## cubic In1 O1 Y3 [No. 221]
r2SCAN+rVV10 results
formation energy: -1.61 eV per atom

## Heusler Rh<sub>2</sub>CuSn [No. 225]
r2SCAN results
formation energy: -0.36 eV per atom

## orthorhombic Ag1 B1 O4 Zn2 [No. 31]
r2SCAN results
formation energy: -1.64 eV per atom

## InGa2AlO6 [C2/m]
r2SCAN+rVV10 results
formation energy: -2.35 eV per atom

## monoclinic As1 Be1 P1 Sn1 [No. 9]
r2SCAN+rVV10 results
formation energy: -0.27 eV per atom

## tetragonal ordered In<sub>0.75</sub>Ga<sub>0.25</sub>Te [No. 121]
r2SCAN results
formation energy: -0.37 eV per atom

## rhombohedral Mg1 Sc2 Te4 [No. 166]
r2SCAN+rVV10 results
formation energy: -1.26 eV per atom

## NiOsSb4 [C2/m]
r2SCAN+rVV10 results
formation energy: -0.12 eV per atom

## monoclinic Ca8 O40 Sn1 Ti15 [No. 8]
r2SCANh results
formation energy: -3.33 eV per atom

## tetragonal ordered Cu<sub>3</sub>Ta<sub>0.5</sub>Nb<sub>0.5</sub>Te<sub>4</sub> [No. 115]
r2SCAN results
formation energy: -0.34 eV per atom

## tetragonal Cu1 K1 O1 [No. 139]
r2SCAN+rVV10 results
formation energy: -1.10 eV per atom

## tetragonal Cu1 K1 Na2 O2 [No. 139]
r2SCAN results
formation energy: -1.23 eV per atom

## monoclinic Hf1 O5 W1 [No. 15]
HSE06 results
formation energy: -2.68 eV per atom

## cubic Sc3 Tl1 [No. 221]
r2SCAN results
formation energy: -0.28 eV per atom

## hexagonal Co3 Mg2 Si1 [No. 194]
r2SCAN results
formation energy: -0.20 eV per atom

## Cu24Al5 [I-43m]
r2SCAN results
formation energy: -0.07 eV per atom